{"formula": "gaseous AlH2(OiPr)", "case": "name: dihydrido(isopropoxo)aluminium", "xc": "binary-encounter-Bethe (BEB) theory on G0W0 levels//ωB97X-D3(BJ)", "remark": "not checked against measurements", "ionization rate constant Kiz for Maxwellian electrons at Te = 2 eV [m³/s]": 2.4e-16, "ionization rate constant Kiz for Maxwellian electrons at Te = 3 eV [m³/s]": 2.3e-15, "ionization rate constant Kiz for Maxwellian electrons at Te = 5 eV [m³/s]": 1.7e-14, "ionization rate constant Kiz for Maxwellian electrons at Te = 10 eV [m³/s]": 9.5e-14}
{"formula": "gaseous ZnMe(NEt2)", "case": "name: (diethylamido)(methyl)zinc", "xc": "binary-encounter-Bethe (BEB) theory on G0W0 levels//ωB97X-D3(BJ)", "remark": "not checked against measurements", "ionization rate constant Kiz for Maxwellian electrons at Te = 2 eV [m³/s]": 7.1e-16, "ionization rate constant Kiz for Maxwellian electrons at Te = 3 eV [m³/s]": 4.7e-15, "ionization rate constant Kiz for Maxwellian electrons at Te = 5 eV [m³/s]": 2.8e-14, "ionization rate constant Kiz for Maxwellian electrons at Te = 10 eV [m³/s]": 1.4e-13}
{"formula": "gaseous CuI2", "case": "name: copper diiodide", "xc": "binary-encounter-Bethe (BEB) theory on G0W0 levels//ωB97X-D3(BJ)", "remark": "not checked against measurements", "ionization rate constant Kiz for Maxwellian electrons at Te = 2 eV [m³/s]": 6.9e-16, "ionization rate constant Kiz for Maxwellian electrons at Te = 3 eV [m³/s]": 4.9e-15, "ionization rate constant Kiz for Maxwellian electrons at Te = 5 eV [m³/s]": 2.7e-14, "ionization rate constant Kiz for Maxwellian electrons at Te = 10 eV [m³/s]": 1.2e-13}
{"formula": "gaseous ReH4", "case": "name: rhenium tetrahydride", "xc": "binary-encounter-Bethe (BEB) theory on G0W0 levels//ωB97X-D3(BJ)", "remark": "not checked against measurements", "ionization rate constant Kiz for Maxwellian electrons at Te = 2 eV [m³/s]": 5e-16, "ionization rate constant Kiz for Maxwellian electrons at Te = 3 eV [m³/s]": 3.2e-15, "ionization rate constant Kiz for Maxwellian electrons at Te = 5 eV [m³/s]": 1.7e-14, "ionization rate constant Kiz for Maxwellian electrons at Te = 10 eV [m³/s]": 7.5e-14}
{"formula": "gaseous Hf(NMe2)(OH)", "case": "name: (dimethylamido)(hydroxo)hafnium", "xc": "binary-encounter-Bethe (BEB) theory on G0W0 levels//ωB97X-D3(BJ)", "remark": "not checked against measurements", "ionization rate constant Kiz for Maxwellian electrons at Te = 2 eV [m³/s]": 2.5e-15, "ionization rate constant Kiz for Maxwellian electrons at Te = 3 eV [m³/s]": 1.1e-14, "ionization rate constant Kiz for Maxwellian electrons at Te = 5 eV [m³/s]": 4.1e-14, "ionization rate constant Kiz for Maxwellian electrons at Te = 10 eV [m³/s]": 1.5e-13}
{"formula": "gaseous GaI3", "case": "name: gallium triiodide", "xc": "binary-encounter-Bethe (BEB) theory on G0W0 levels//ωB97X-D3(BJ)", "remark": "not checked against measurements", "ionization rate constant Kiz for Maxwellian electrons at Te = 2 eV [m³/s]": 9.6e-16, "ionization rate constant Kiz for Maxwellian electrons at Te = 3 eV [m³/s]": 7.1e-15, "ionization rate constant Kiz for Maxwellian electrons at Te = 5 eV [m³/s]": 4e-14, "ionization rate constant Kiz for Maxwellian electrons at Te = 10 eV [m³/s]": 1.7e-13}
{"formula": "gaseous GaMe3(py)", "case": "name: trimethyl(pyridine)gallium", "xc": "binary-encounter-Bethe (BEB) theory on G0W0 levels//ωB97X-D3(BJ)", "remark": "not checked against measurements", "ionization rate constant Kiz for Maxwellian electrons at Te = 2 eV [m³/s]": 8.1e-16, "ionization rate constant Kiz for Maxwellian electrons at Te = 3 eV [m³/s]": 6.1e-15, "ionization rate constant Kiz for Maxwellian electrons at Te = 5 eV [m³/s]": 3.8e-14, "ionization rate constant Kiz for Maxwellian electrons at Te = 10 eV [m³/s]": 1.9e-13}
{"formula": "gaseous TiCpMe2", "case": "name: (cyclopentadienyl)dimethyltitanium", "xc": "binary-encounter-Bethe (BEB) theory on G0W0 levels//ωB97X-D3(BJ)", "remark": "not checked against measurements", "ionization rate constant Kiz for Maxwellian electrons at Te = 2 eV [m³/s]": 1e-15, "ionization rate constant Kiz for Maxwellian electrons at Te = 3 eV [m³/s]": 6.7e-15, "ionization rate constant Kiz for Maxwellian electrons at Te = 5 eV [m³/s]": 3.8e-14, "ionization rate constant Kiz for Maxwellian electrons at Te = 10 eV [m³/s]": 1.8e-13}
{"formula": "gaseous GaMe(NCO)", "case": "name: (isocyanato)(methyl)gallium", "xc": "binary-encounter-Bethe (BEB) theory on G0W0 levels//ωB97X-D3(BJ)", "remark": "not checked against measurements", "ionization rate constant Kiz for Maxwellian electrons at Te = 2 eV [m³/s]": 3.3e-16, "ionization rate constant Kiz for Maxwellian electrons at Te = 3 eV [m³/s]": 2.4e-15, "ionization rate constant Kiz for Maxwellian electrons at Te = 5 eV [m³/s]": 1.4e-14, "ionization rate constant Kiz for Maxwellian electrons at Te = 10 eV [m³/s]": 7.4e-14}
{"formula": "gaseous MoCl(PMe3)", "case": "name: chloro(trimethylphosphine)molybdenum", "xc": "binary-encounter-Bethe (BEB) theory on G0W0 levels//ωB97X-D3(BJ)", "remark": "not checked against measurements", "ionization rate constant Kiz for Maxwellian electrons at Te = 2 eV [m³/s]": 1.7e-15, "ionization rate constant Kiz for Maxwellian electrons at Te = 3 eV [m³/s]": 9.8e-15, "ionization rate constant Kiz for Maxwellian electrons at Te = 5 eV [m³/s]": 4.8e-14, "ionization rate constant Kiz for Maxwellian electrons at Te = 10 eV [m³/s]": 2e-13}
{"formula": "gaseous SnH3(CF3)", "case": "name: trihydrido(trifluoromethyl)tin", "xc": "binary-encounter-Bethe (BEB) theory on G0W0 levels//ωB97X-D3(BJ)", "remark": "not checked against measurements", "ionization rate constant Kiz for Maxwellian electrons at Te = 2 eV [m³/s]": 1e-16, "ionization rate constant Kiz for Maxwellian electrons at Te = 3 eV [m³/s]": 1.1e-15, "ionization rate constant Kiz for Maxwellian electrons at Te = 5 eV [m³/s]": 9.1e-15, "ionization rate constant Kiz for Maxwellian electrons at Te = 10 eV [m³/s]": 5.6e-14}
{"formula": "gaseous Ta(tBu)F4", "case": "name: (tert-butyl)tetrafluorotantalum", "xc": "binary-encounter-Bethe (BEB) theory on G0W0 levels//ωB97X-D3(BJ)", "remark": "not checked against measurements", "ionization rate constant Kiz for Maxwellian electrons at Te = 2 eV [m³/s]": 1.8e-16, "ionization rate constant Kiz for Maxwellian electrons at Te = 3 eV [m³/s]": 2e-15, "ionization rate constant Kiz for Maxwellian electrons at Te = 5 eV [m³/s]": 1.7e-14, "ionization rate constant Kiz for Maxwellian electrons at Te = 10 eV [m³/s]": 1.1e-13}